DFT results

When CsCl-type ruthenium aluminide (P = 12 GPa) is calculated with r2SCAN, the average DOS within approximately ±0.2 eV of the Fermi level is 0.706 states/eV per atom, the average v_F is 6.149 10⁵ m/s and the temperature of fusion (T_fus) is 3192 K. In experiments on RuAl (Pm-3m) at ambient pressure, the melting point is 2050 °C.

When WVO4 (I-4m2, no. 119) (initially of Imm2 symmetry) is calculated with PBE, the average DOS within approximately ±0.2 eV of the Fermi level is 0.514 states/eV per atom, the spin polarization around the Fermi energy is 77.37 %, the highest spin magnetic moment among all atomic sites is 2.020 μB and the total energy with respect to the I-4m2 structure is 0.00 meV per atom.

We ran PBEsol on FePtPdNi (Pmmm, no. 47) and found that its average DOS within approximately ±0.2 eV of the Fermi level is 0.886 states/eV per atom, its average v_F is 3.210 10⁵ m/s, its spin polarization around the Fermi energy is -53.87 % and its highest spin magnetic moment among all atomic sites is 3.124 μB.

We ran LDA on titanium nitride (ε_biax = +1.5% in the (001) plane) and found that its average DOS within approximately ±0.2 eV of the Fermi level is 0.407 states/eV per atom, its average v_F is 7.241 10⁵ m/s, its elastic strain energy is 9.440 meV per atom and its average in-plane stress (tensile positive) is 10.63 GPa.

We ran LDA on Nb2AsP (Imm2) (+1% uniaxial strain along [100], other dimensions held) (remark: doubtful) and found that its average DOS within approximately ±0.2 eV of the Fermi level is 0.187 states/eV per atom.

When hexagonal iron selenide is calculated with PBE, the average DOS within approximately ±0.2 eV of the Fermi level is 1.095 states/eV per atom, the average v_F is 2.803 10⁵ m/s, the spin polarization around the Fermi energy is -42.68 % and the highest spin magnetic moment among all atomic sites is 2.369 μB.

We ran RPBE on PtCo3GeS2 (R-3m) (on the lattice of PtCo3SnS2) and found that its average DOS within approximately ±0.2 eV of the Fermi level is 0.895 states/eV per atom, its spin polarization around the Fermi energy is -46.23 % and its highest spin magnetic moment among all atomic sites is 0.983 μB.

We ran PBEsol on iron palladium (Pm-3m, no. 221) (remark: not the ground state) and found that its average DOS within approximately ±0.2 eV of the Fermi level is 1.466 states/eV per atom, its average v_F is 2.792 10⁵ m/s, its spin polarization around the Fermi energy is -83.16 % and its highest spin magnetic moment among all atomic sites is 3.000 μB. In the lab, FePd (CuAuI type, P4/mmm) shows an ordered moment of 2.85 μB (for Fe).

We ran PBE+D3(BJ) on HgGaSeTe (P-6m2, no. 187) and found that its average DOS within approximately ±0.2 eV of the Fermi level is 0.289 states/eV per atom.

We ran r2SCAN on HgCdSeTe (R3m, no. 160) and found that its average DOS within approximately ±0.2 eV of the Fermi level is 0.435 states/eV per atom and its average v_F is 5.064 10⁵ m/s.

We ran r2SCAN on AlPt (R-3m, no. 166) (cell parameters taken from NiPt) and found that its average DOS within approximately ±0.2 eV of the Fermi level is 0.317 states/eV per atom and its average v_F is 8.479 10⁵ m/s.

We ran PBEsol on ZrTi2Nb2N5 (R3m) (+1.5% shear strain between [0001] and [1-100]) and found that its average DOS within approximately ±0.2 eV of the Fermi level is 0.389 states/eV per atom.